According to r2SCAN meta-GGA, LiK<sub>3</sub>GeO<sub>4</sub> (space group P2<sub>1</sub>/c, monoclinic) has a magnetization M of 0.00 μB/atom.

According to r2SCAN+rVV10, InZnAsTe (space group R3m, rhombohedral) (temperature: 300) has a κ<sub>L</sub> along c at 300 K (r2SCAN-BTE) of 10.93 W/(m K) and an increase in lattice thermal conductivity on isotopic purification at 300 K (dispersion-corrected r2SCAN) of 1.6 %.

According to r2SCAN+rVV10, Mo<sub>3</sub>WTe<sub>8</sub>(11-20) (space group R3m, rhombohedral) (remark: perhaps lowered by a distortion) has a specific surface energy of 0.98 J/m².

According to r2SCAN meta-GGA, Cr<sub>3</sub>Cs<sub>2</sub>Te<sub>4</sub> (space group C2/c, monoclinic) (temperature: 300) (remark: without scattering by spins) has a r2SCAN Boltzmann-transport lattice thermal conductivity κ<sub>l</sub> along the best-conducting direction at 300 K of 0.68 W/(m K), a lattice contribution to the thermal conductivity at 300 K (directional average, single isotope per element, r2SCAN + BTE) of 0.51 W/(m K), a lattice contribution to the thermal conductivity along a at 300 K (Boltzmann transport, r2SCAN functional) of 0.62 W/(m K), a lattice thermal conductivity along the b axis at 300 K (BTE, r2SCAN) of 0.68 W/(m K) and a κ<sub>L</sub> along c at 300 K (r2SCAN-BTE) of 0.26 W/(m K).

According to r2SCAN meta-GGA, Pb4Sn2TaAsO13 (space group Pmn21) has a calculated electronic band gap of 1.74 eV.

According to r2SCAN+rVV10, for the best-conducting or the mean polarisation, orthorhombic Y2MnTe7 (space group Cmcm, No. 63) (wavelength: 633, thickness: 10) has a lowest plasmon energy (best-conducting or mean polarization) of 2.20 eV.

At the r2SCAN+U level, Nb3VO6 (space group C2221) shows a mean atomic volume of 11.5 Å³ per atom.

According to PBE0, RbTlEr4Ta2W4O24 (space group P2) (remark: 4f moments left out) has a magnetization M of 0.00 μB/atom.

At the r2SCAN meta-GGA level, AgInSe<sub>2</sub>O<sub>8</sub> (space group C2/m, monoclinic) shows a ρ<sub>calc</sub> of 4.82 g/cm^3, an energy relative to competing phases of 1 meV per atom and a cohesive energy E<sub>c</sub> of 3.64 eV atom⁻¹.

According to strained cells' levels (r2SCAN, without spin-orbit coupling), galena (PbS) (space group Fm-3m) (temperature: 300, bands: hse06, carriers: holes, doping: 19) has a hole deformation potential of 3.3 eV.

According to a learned potential, quasi-harmonic to first order, on a structure that the potential relaxed and DFT didn't, Al<sub>3</sub>Os<sub>2</sub>Re<sub>2</sub> (space group I4/mmm, tetragonal) has a thermal expansion coefficient along the c axis at 300 K from a machine-learned potential of 6.6 10⁻⁶/K.

At the r2SCANh, of the electrons alone, at long wavelengths level, W<sub>2</sub>Pb<sub>3</sub>O<sub>9</sub> (space group R-3m, rhombohedral) shows a birefringence of 0.143 and a refractive index (RI) of 2.487.

According to r2SCANh, 6H-gallium phosphide (space group P6<sub>3</sub>mc, hexagonal) has a calculated electronic band gap of 2.27 eV. When GaP (F-43m) is measured, the band gap is 2.26 eV (approximate).

At the r2SCAN meta-GGA level, Co<sub>2</sub>MnZrAs<sub>2</sub> (space group I-42d, tetragonal) shows a bulk modulus B of 137 GPa.

According to r2SCAN+rVV10, Ga<sub>3</sub>InS<sub>4</sub> (space group Pnma, orthorhombic) has a modulus of elasticity in shear of 22 GPa and an elastic modulus (E) of 53 GPa.

According to HSE06 hybrid DFT, Bi<sub>2</sub>DyCsSe<sub>5</sub> (space group Pnma, orthorhombic) (remark: 4f levels left out) has a calculated E<sub>g</sub>^dir of 2.00 eV.

According to r2SCAN meta-GGA, GaLaBaO<sub>4</sub>(101) (space group P2<sub>1</sub>2<sub>1</sub>2<sub>1</sub>, orthorhombic) has an ionization potential (IP) of 5.03 eV.

At the AMSET without the carriers' screening of phonons (r2SCAN's bands fitted to HSE06's, with spin-orbit coupling) level, GaGe<sub>2</sub>SbTe<sub>6</sub> (space group P312, trigonal) shows a 1/τ<sub>POP</sub> (holes, pure crystal, 600 K) of 138.5 per ps, a relative contribution of polar optical phonons to hole scattering in the pure crystal at 600 K of 79 % and an AMSET electrical conductivity at 600 K for a hole concentration of 10¹⁹ cm⁻³ of 37 S/cm.

According to DD-r2SCANH with spin-orbit coupling, Ti<sub>2</sub>GaLiO<sub>6</sub> (space group Cm, monoclinic) has a DD-r²SCANH direct–fundamental gap difference E<sub>g</sub>,dir − E<sub>g</sub> of 0.00 eV.

According to r2SCAN+rVV10, Pd<sub>3</sub>Mg<sub>2</sub>O<sub>8</sub> (space group C2/m, monoclinic) has a magnetization M of 0.00 μB/atom.

At the r2SCAN meta-GGA level, Sc<sub>31</sub>N<sub>32</sub> (space group Pm-3m, cubic) shows a bulk modulus B of 206 GPa.

According to r2SCAN+U, BaLaTaVO6 (space group Pc) has a ρ<sub>calc</sub> of 7.53 g/cm^3.

According to HSEsol, Sn<sub>3</sub>Ge<sub>5</sub>Si<sub>2</sub>O<sub>20</sub> (space group Cmm2, orthorhombic) has an E<sub>f</sub> of -1.97 eV atom⁻¹.

According to r2SCAN meta-GGA, Hg<sub>4</sub>PtPd<sub>3</sub> (space group I4/mmm, tetragonal) has a ρ<sub>calc</sub> of 15.58 g/cm^3, an energy relative to competing phases of 20 meV per atom, a cohesive energy E<sub>c</sub> of 2.64 eV atom⁻¹ and a D(E<sub>F</sub>) of 0.23 per eV per atom.